B and Lu co-doped wurtzite AlN (16.7% and 16.7% of cation sites, respectively) (unstressed, disorder represented by a single Al32B8Lu8N48 quasirandom cell) was studied in DFT (PBEsol) (remark: the same calculation in r2SCAN+rVV10 missed its lab check), where its ion-clamped dielectric constant perpendicular to c equals 5.33 and its ε_∞ parallel to c equals 5.48. Within hybrid DFT (HSE06), B4-type GaN with 50% of its cation sites occupied by Sc, columnar dopant ordering along the c axis (variable-cell relaxation to zero stress, Ga24Sc24N48 supercell) (remark: the same calculation in r2SCAN+rVV10 missed its lab check) is found to have an ion-clamped dielectric constant perpendicular to c of 5.45 and an ε_∞ parallel to c of 5.57. Sc-doped wurtzite AlN with Sc on 33.3% of cation sites (unstressed, disorder represented by a single Al32Sc16N48 quasirandom cell) was studied in r²SCAN+rVV10 (remark: this method missed its lab check), where its ion-clamped dielectric constant perpendicular to c equals 4.97 and its ε_∞ parallel to c equals 5.21. wurtzite GaN with Ca on 4.17% of the cation sites and Zr on 4.17% of the cation sites (stress-free, one quasi-random Ga44Ca2Zr2N48 cell) was studied in DFT-LDA (remark: the same calculation in r2SCAN+rVV10 missed its lab check), where its ion-clamped dielectric constant perpendicular to c equals 5.86 and its ε_∞ parallel to c equals 6.05. Within r²SCAN+rVV10, Lu-doped wurtzite GaN with Lu on 16.7% of cation sites ((0001) film, +2% epitaxial strain, one Ga40Lu8N48 SQS supercell) (remark: this method missed its lab check) is found to have an ion-clamped dielectric constant perpendicular to c of 5.78 and an ε_∞ parallel to c of 5.83. Within DFT (PBEsol), Zn and Ta co-doped wurtzite AlN (33.3% and 16.7% of cation sites, respectively) (unstressed, disorder represented by a single Al24Zn16Ta8N48 quasirandom cell) (remark: the same calculation in r2SCAN+rVV10 missed its lab check) is found to have an ion-clamped dielectric constant perpendicular to c of 6.21 and an ε_∞ parallel to c of 6.78. Within r²SCAN+rVV10, wurtzite AlN with Sc on 27.1% of the cation sites ((0001) film at -1% biaxial strain, one quasi-random Al35Sc13N48 cell) (remark: this method missed its lab check) is found to have an ion-clamped dielectric constant perpendicular to c of 4.82 and an ε_∞ parallel to c of 5.03. Ga-doped wurtzite Al0.67Sc0.33N with Ga on 33.3% of cation sites (unstressed, disorder represented by a single Sc16Al16Ga16N48 quasirandom cell) was studied in hybrid DFT (HSE06) (remark: the same calculation in r2SCAN+rVV10 missed its lab check), where its ion-clamped dielectric constant perpendicular to c equals 5.04 and its ε_∞ parallel to c equals 5.22.